First-principles data

compound	symmetry	system	method	remark	result
ordered Hf0.5Zr0.5O2	Pc	pair made of a tungsten-on-hafnium substitution and a magnesium-on-hafnium substitution, polar orthorhombic phase, Hf and Zr in alternate (001) planes, charge -2, spin 1, about C1 symmetry, nucleus: Mg with 6 O at 2.07 to 2.30 Å, part of the defect, 3.57 Å from the atom with the most spin	DD-PBE0 on HSE06 geometries	the isotropic part lacks core polarization	isotropic ²⁵Mg hyperfine coupling a -0.85 MHz; axial ²⁵Mg hyperfine coupling b (A∥ = a + 2b) -0.13 MHz
outward diffusion of N at the Mo/Si-terminated tetragonal MoSi2(110) surface	-	the most weakly bound atom of an adsorbed layer of 5.6 N atoms/nm² (3 per cell), with the others left on the surface, from its most stable site 2.15 to 4.3 Å deep to that up to 2.15 Å deep	r2SCAN+rVV10 on rescaled rev-vdW-DF2 geometries	not checked against measurements	overall barrier (without zero-point energy) 0.55 eV
N-vacancy defect near the interface between HfO2 and GaN(0001)	-	0.9 Å into the GaN from interface 2, the N face, (000-1), of GaN against HfO2, at a site bonded to 3 Ga + 1 Hf	HSE06	one site in one model; a metastable level; the defect moves or rebonds away from this site; includes a wider rearrangement of the stack; this method missed its lab check	vertical level above valence band of GaN (charge +2 to +3) 1.85 eV; relaxation energy after the vertical transition (charge +2 to +3) 1.23 eV; mass-weighted displacement ΔQ between the charge states (+3/+2) 9.2 amu^½ Å
Si-Si bond oxidation by peracetic acid in water (Si cluster model Si(OH)3-SiH(SiH3)2)	-	3 further explicit waters, etchant at 1 mol/L, multistep oxidation	ωB97M-V/SMD//B3LYP-D4	this method missed its lab check; the change with temperature is unreliable	Gibbs energy barrier at 80 °C (largest rise from the reactants or any minimum reached first) 79.6 kJ/mol; log10 of the Eyring rate per bond in s⁻¹ (80 °C, 1 mol/L of etchant) 1.1
rearranged configuration of clean monoclinic ZrO2(001) after HCl adsorption at 8.4 molecules/nm²	-	removal of one surface atom as ZrCl4(g), 1.07 nm² cell	rev-vdW-DF2//r2SCAN+rVV10	not checked against measurements; a rebuilt layer, which a real surface needn't reach; an upper bound	removal energy (at the easiest site found, with any ligands taken from the surface) 1.72 eV
CuCl surface with (110) orientation	-	reaction Cu* + Cl* + H2O(g) → Cu(OH)* + HCl(g) at a top Cu atom (originally bonded to 3 Cl), 1.60 nm² cell	RPBE//r2SCAN+rVV10	not checked against measurements; the whole slab distorted, so it may not be the real surface	reaction energy of the ligand's uptake 0.80 eV
H-covered 4H-SiC(000-1) face (H:C = 1:1 in the top layer) after 6.1 H per nm² are replaced by F	-	reaction H(surface) + 1/2 F2(g) → F(surface) + 1/2 H2(g), 0.98 nm² cell	HSE06//r2SCAN+rVV10	r2SCAN+rVV10 missed its lab check on metals; a rebuilt layer, which a real surface needn't reach; on the hexagonally stacked one of this polytype's two terraces	mean reaction energy (from zero up to this coverage) -2.16 eV
cubic AlOs	Pm-3m	vacancy-assisted potassium migration, on Al's site, paired with a vacancy of Al	optB86b-vdW on r2SCAN geometries	not checked against measurements; in the lowest pair an atom of Os has filled the Al vacancy and left its own site empty	solute-vacancy binding energy (positive if they attract) 1.81 eV
bilayer of α-In2Se3-type Ga2Te3 (fourfold side up) on α-In2Se3-type Ga2Te3 (fourfold side down) midway between AbBcA BaCcB and AbBcA CbAaC stacking	-	sites lettered from the bottom, anions in capitals	LDA	not checked against measurements; rough, as the gap is nearly or fully closed; a layer's own planes slip at some shifts, so it may keep its form only by symmetry; a layer's own planes begin to slip between the stable stackings	energy relative to AbBcA BaCcB stacking 30.93 meV per unit cell
hydroxyl-covered β-Ga2O3(010) (terminal OH: 5.8/nm², bridging OH: 5.8/nm²) after an uptake of 5.8 HF/nm²	-	1.37 nm² cell	r2SCAN+rVV10	from a provisional projection; the starting surface has a lower form	mean F-Ga ICOHP (added F bonded to 1 Ga) -5.06 eV; mean F-Ga bond order ICOBI (added F bonded to 1 Ga) 0.42
Br-substituted cubic ZnS (F-43m) ([Br] = 4.0×10²⁰ cm⁻³, 1.56% of S sites)	-	periodic array of neutral dopants, at the undoped r2SCAN lattice, no spin-orbit coupling	LAK on r2SCAN geometries	the same calculation in HSE06 missed its lab check	rise of the absorption edge (undoped host with as many electrons in rigid bands) 0.742 eV; optical effective mass (undoped host with as many electrons in rigid bands) 0.375 m_e; unscreened plasma energy (undoped host with as many electrons in rigid bands) 1.21 eV
NH2 dissociation to NH + H on Ir(111) with 7.8 preadsorbed NH per nm²	-	1.03 nm² cell	harmonic transition-state theory on r2SCAN+rVV10//rev-vdW-DF2	the same calculation in rev-vdW-DF2 missed its lab check on clean surfaces' barriers; the layer has a lower arrangement that the search missed; the barrier may be far too high, as the path may not begin at the reactant's lowest pose; the barrier may be too low, as DFT didn't follow the whole path	log10 of the forward rate constant in s⁻¹ (200 °C) -3.9; log10 of the forward rate constant in s⁻¹ (300 °C) -1.0; log10 of the forward rate constant in s⁻¹ (400 °C) 0.9; log10 of the backward rate constant in s⁻¹ (300 °C, per site at unit coverages) 0.5
H transfer to the surface (Si3H8* → SiH3SiHSiH3* + H*) on the Si-terminated (112) slab of tetragonal WSi2 with a preadsorbed Br layer of 6.4 atoms nm⁻²	-	1.24 nm² cell	r2SCAN+rVV10//rev-vdW-DF2	the same calculation in rev-vdW-DF2 missed its lab check on clean surfaces' barriers; the surface itself rearranges; the layer has a lower arrangement that the search missed; the layer rearranges into a higher form than its reference, and a lower one may exist	activation barrier from the adsorbed reactant 1.00 eV
hydroxylated α-Al2O3(0001), with 15.3 bridging OH per nm²	-	loss peak (mostly the rock of CH3 bonded to N) in the infrared difference spectrum (after less before, reacting groups only, field normal to the surface, 20 cm-1 line width) of the step O-H* + O-SiMe2(NMe2)* → (O)2SiMe2* + HNMe2 (earlier: SiMe2(NMe2)2 binds at O-H and loses NMe2 as HNMe2), 1.4 nm² cell	r2SCAN+rVV10	such values missed their lab check in r2SCAN+rVV10; the product may have lower forms	harmonic wavenumber 1293 cm-1
bond scission in Al(CH3)2Cl* to give Al(CH3)Cl* and CH3* on the IrAl(110) slab terminated by Al and Ir and precovered with iridium at 15.6 atoms/nm²	-	1.02 nm² cell	harmonic transition-state theory on r2SCAN+rVV10//rev-vdW-DF2	the same calculation in rev-vdW-DF2 missed its lab check on clean surfaces' barriers; a bond is so stretched that an adsorbate may be little more than its pieces; an adsorbed state may be short-lived; it may split as it lands; may be too fast, as any rise to the separated fragments isn't counted; further bonds break past the saddle	log10 of the forward rate constant in s⁻¹ (200 °C) 8.8; log10 of the forward rate constant in s⁻¹ (300 °C) 9.6; log10 of the forward rate constant in s⁻¹ (400 °C) 10.2
free-standing (010) slab of polar orthorhombic (Pca21) Hf0.5Zr0.5O2 with 6 cation layers	-	polar axis c, Hf and Zr in alternate planes, 2×1 cell, bare, doped with 2 La for Hf and 1 O vacancy per 53 Å² cell, dopants in the second cation layer	one-shot HSE06 on r2SCAN+rVV10 orbitals and geometries	not checked against measurements; includes a move of the O vacancy to the surface	solution energy (taking up hexagonal La2O3 and giving off monoclinic HfO2) -0.028 eV per La
amorphous In-Ga-Zn oxide (In:Ga:Zn = 5:1:6)	-	In atom (neighbours O at 2.00, 2.06, 2.08 and 2.09 Å; nearest metal Zn at 3.03 Å; 2.82 Å from the defect) at an O vacancy with one H 3.5 Å away (charge 0; as H on metal; the missing O was bonded to 3 In; the metals nearest to the vacant site are In at 2.0 Å, In at 2.3 Å, In at 2.5 Å, In at 2.8 Å and Zn at 3.4 Å)	r2SCAN	not checked against measurements; a learned potential made the glass; it may ionize in a larger cell; this method's Ga and In couplings were 30 to 70% too small in two measured radicals; the isotropic part lacks core polarization; this form is never the stable one in HSE06	isotropic ¹¹⁵In hyperfine coupling 54.5 MHz; principal ¹¹⁵In hyperfine value (smallest in size) 50.6 MHz; principal ¹¹⁵In hyperfine value (middle in size) 51.7 MHz; principal ¹¹⁵In hyperfine value (largest in size) 61.2 MHz
three-coordinated Si defect (2 × Si, 1 × O neighbors) near the interface of Si(001) with Al2O3	-	0.6 Å into the Si from interface 1, the upper (001) face of Si against Al2O3, total charge 0, reaction: among the atoms of Si-H + HCl, a step that breaks Si-H and O-H and forms Si-Cl, Al-O and H-H	r2SCAN + transition-state theory with a kT/h prefactor	one path at one site in one model; a more direct path may be much lower; not checked against measurements	log10 of the zero-point-corrected forward rate per second (at 125 °C) 0.4; log10 of the zero-point-corrected forward rate per second (at 400 °C) 5.7
GaP (F-43m) with Sn on 6.25% of the Ga sites (1.5×10²¹ cm⁻³)	-	periodic array of neutral dopants, at the undoped r2SCAN lattice, no spin-orbit coupling	r2SCAN	the same calculation in HSE06 missed its lab check	calculated change in the band gap on doping (between the host-like band edges) -0.069 eV
aqueous F⁻-induced Si–Si bond cleavage in SiH3–SiH3, a cluster model for silicon	-	no further explicit waters, etchant at 1 mol/L, associative path	r2SCAN-D4/SMD//B3LYP-D4	this method missed its lab check; rough, as its top isn't a saddle; with so few waters the barrier may be far off	Gibbs energy barrier at 25 °C (largest rise from the reactants or any minimum reached first) 42.3 kJ/mol; log10 of the Eyring rate per bond in s⁻¹ (25 °C, 1 mol/L of etchant) 5.4
antipolar orthorhombic (Pbca) HfO2 with Sc on 6.25% of the cation sites and compensating vacancies on 1.56% of the O sites	-	clamped to the polar phase's (001) plane at -2% biaxial strain, in its own lowest orientation, one quasi-random Hf30Sc2O63 cell	HSE06 on r2SCAN+rVV10 geometries	not checked against measurements	energy relative to the polar Pca21 film -51.8 meV per formula unit
wurtzite AlN	P63mc	Be on Al's site next to a vacancy of Al, charge -1, spin 3/2, about Cs symmetry, nucleus: Al with 4 N at 1.87 to 1.89 Å, 5.02 Å from the atom with the most spin	HSE06	a state with opposed spins is lower; the ground state is unsure; the isotropic part lacks core polarization	principal ²⁷Al hyperfine value (smallest in size) -7.32 MHz; principal ²⁷Al hyperfine value (middle in size) -8.52 MHz; principal ²⁷Al hyperfine value (largest in size) -8.71 MHz
cubic Al2Au	Fm-3m	P bound to the Al vacancy, P next to 4 Au and 6 Al, including the vacancy's formation, P taken from P2 gas, removed Al referred to the pure element	r2SCAN	not checked against measurements	solution energy (without zero-point energy) 0.36 eV; solution energy (with zero-point energy) 0.38 eV
amorphous In-Ga-Zn oxide (In:Ga:Zn = 2:1:1)	-	Zn atom (bonded to 4 O; 3.48 Å from the defect) at an O vacancy (charge +2; the missing O was bonded to 2 In, 1 Ga and 1 Zn; nearest metals In at 2.1 Å, Ga at 2.4 Å, In at 2.7 Å, Zn at 2.7 Å and In at 3.5 Å)	HSE06 on r2SCAN geometries	such values missed their lab check; a learned potential made the glass	quadrupole coupling C_Q of ⁶⁷Zn -19.7 MHz
amorphous In-Ga oxide (In:Ga = 2:1)	-	O atom (bonded to 2 In and 2 Ga; 3.05 Å from the defect) at interstitial H (charge -1; as H on metal; nearest metals Ga at 1.8 Å, In at 1.9 Å, Ga at 2.5 Å, Ga at 2.9 Å and Ga at 3.1 Å)	HSE06 on r2SCAN geometries	such values missed their lab check; a learned potential made the glass; usually not the lowest form at this charge	quadrupole coupling C_Q of ¹⁷O 2.79 MHz
a-In–Ga–Zn–O with cation ratio In:Ga:Zn = 1:2:1	-	O atom (bonded to 1 In, 1 Ga and 2 Zn; 3.95 Å from the defect) at an O vacancy (charge +2; the missing O was bonded to 2 Ga and 2 Zn; nearest metals Ga at 2.1 Å, Zn at 2.2 Å, Zn at 2.5 Å, Ga at 2.6 Å and Ga at 3.4 Å)	r2SCAN	not checked against measurements; a learned potential made the glass; without the cell's charged background, about 0.2 eV higher per unit of positive charge; with the core hole its sign may differ	initial-state O 1s binding-energy shift (relative to its element's mean in the defect-free film) -0.20 eV; initial-state O 1s binding-energy shift (relative to the same atom without the defect) 0.27 eV
a-In–Ga–Zn–O with cation ratio In:Ga:Zn = 3:1:1	-	O atom (bonded to 3 In and 1 Ga; 2.60 Å from the defect) at an O vacancy with one H 2.8 Å away (charge -1; as H on metal; the missing O was bonded to 3 In and 1 Ga; the metals nearest to the vacant site are Ga at 1.4 Å, In at 2.0 Å, In at 2.5 Å, In at 3.6 Å and Ga at 3.9 Å)	r2SCAN	not checked against measurements; a learned potential made the glass; metals trap two of the electrons, and in HSE06 such forms are almost never as stable as charge +1; without the cell's charged background, about 0.2 eV higher per unit of positive charge; with the core hole its sign may differ	initial-state O 1s binding-energy shift (relative to its element's mean in the defect-free film) 0.16 eV; initial-state O 1s binding-energy shift (relative to the same atom without the defect) 0.13 eV
adsorbed NH2 on chd-precovered (1.2 nm⁻²) Ru(10-15)	-	1.69 nm² cell, chd: 1,3-cyclohexadiene	optB88-vdW//rev-vdW-DF2	the same calculation in rev-vdW-DF2 missed its lab check on clean surfaces	formation energy (against NH3(g) and H2(g)) -1.12 eV
monoclinic HfO2	P2_1/c	pair made of a lanthanum-on-hafnium substitution and a fluorine-on-oxygen substitution, charge +1, spin 1/2, on the O site with 3 Hf at a mean 2.08 Å, about C1 symmetry, nucleus: Hf with 7 O at 2.02 to 2.28 Å, 3.92 Å from the atom with the most spin	HSE06	-	net spin on the atom (in its Voronoi cell) 0.005 electrons; net p spin on the atom (in its PAW sphere) 0.002 electrons; net d spin on the atom (in its PAW sphere) 0.002 electrons
the gas-phase ligand exchange BH(CH3)2 + SiH4 → BH2CH3 + SiH3CH3	-	-	PBE0-D3(BJ)//ωB97X-D3(BJ)	not checked against measurements	reaction enthalpy at 298 K 16.2 kJ/mol
HfSiO4	I41/amd	P on Si's site, charge -1	r2SCAN	such values missed their lab check, which had only other elements	initial-state Hf 4f binding-energy shift from the perfect crystal (one atom 2.9 Å from the defect's centre) -0.18 eV; initial-state Hf 4f binding-energy shift from the perfect crystal (one atom 3.2 Å from the defect's centre) -0.80 eV; initial-state Hf 4f binding-energy shift from the perfect crystal (one atom 3.4 Å from the defect's centre) -0.21 eV; initial-state Hf 4f binding-energy shift from the perfect crystal (one atom 4.1 Å from the defect's centre) -0.99 eV
interstitial O near the interface of amorphous Al2O3 on amorphous SiO2	-	2.0 Å into the amorphous Al2O3 from interface 1, bonded to 3 Al at charge +2, bonded to 4 Al at charge -2, Fermi level at the VBM of amorphous Al2O3, against O2 molecules	r2SCAN	one site in one model; includes a wider rearrangement of the stack; not converged with the cell's size; not checked against measurements	formation energy (charge -1) 1.32 eV